First-principles data

AuTe2Cl (space group Cmcm) by r2SCAN + SOC (remark: The undoped crystal's own electrons and holes change the coefficient by 10 μV/K or more up to 10²⁰ per cm³ at 300 K, up to 10²⁰ at 600 K and up to 10²⁰ at 900 K, and the second set's often at heavier doping and lower temperature too. Those values, of which some even have their sign reversed, hang on the overlap, and on giving electrons and holes the same relaxation time. r2SCAN can close a real gap. HSE06 gives these bands no gap) → undoped carriers of each sign (300 K) 9.5e+19 per cm³, undoped carriers of each sign (600 K) 1.2e+20 per cm³, undoped carriers of each sign (900 K) 1.7e+20 per cm³